First-principles data

compound; case; functional; remark; quadrupole coupling C_Q of ¹¹⁵In [MHz]
amorphous InGaZnO4 (cooled at 270 K/ps); "In atom (bonded to 4 O; 3.07 Å from the defect) at interstitial H (charge -1; as H on metal; nearest metals Zn at 1.7 Å, In at 1.9 Å, Ga at 2.9 Å, In at 3.1 Å and Ga at 3.5 Å)"; LAK on r2SCAN geometries; "such values missed their lab check, which had only other elements; a learned potential made the glass; usually not the lowest form at this charge; includes a lasting rearrangement of the glass; the sign means little, as η is near 1"; -224